1. wurtzite AlN, C in an interstitial position, charge +2, no free-carrier scattering, 1e20 defects/cm³, averaged over directions: HSE06 (partly with r2SCAN force constants) + T-matrix and Boltzmann transport (remark: the same calculation in r2SCAN missed its lab check on dopants that give free carriers; the defect's scattering is probably a little low; from a small supercell, whose images affect the defect strongly; rough, as a distortion around the defect is nearly unstable) lattice thermal conductivity at room temperature with defect scattering from force-constant changes only (defect mass neglected) 107 W/(m K)
2. gas-phase dissociative ionization e⁻ + Se(OH)(OiPr) → Se(OiPr)⁺ + OH + 2 e⁻: ωB97M-V//ωB97X-D3(BJ) (remark: not checked against measurements) thermochemical threshold Eth(0 K) 11.22 eV